DFT results

Crystal & Symmetry & Functional & Result \\
\hline
ZnRbSbTe$_3$ & #63 & r2SCAN+rVV10 & reflectance (450 nm) 41 %; reflectance (550 nm) 47 %; reflectance (633 nm) 44 %; reflectance (650 nm) 43 % \\
NiFeSrAs$_2$ & #119 & DFT-r2SCAN & field gradient Vzz (Ni) -0.54 ×10²¹ V/m²; field gradient's asymmetry (Ni) 0.15; quadrupole coupling size (Ni) 2.12 MHz; highest NQR line (Ni) 1.06 MHz; field gradient Vzz (As) 4.17 ×10²¹ V/m²; field gradient's asymmetry (As) 0.95 \\
Rb3LiNp2Se6 & C2/m & r2SCAN+rVV10 shifted to the HSE06 gap & computed onset above band gap 0.04 eV; onset of direct absorption at 10 per μm 2.97 eV; direct absorption at 589 nm 0.00 per μm; efficiency of an ideal solar cell 0.5 μm thick by direct absorption 15.2 % \\
CaP2O6 & Cc & r2SCAN shifted to the HSE06 gap & onset of direct absorption at 1 per μm 8.27 eV; computed onset above band gap 0.57 eV; onset of direct absorption at 10 per μm 9.25 eV; direct absorption at 589 nm 0.00 per μm; efficiency of an ideal solar cell 0.5 μm thick by direct absorption 0.0 % \\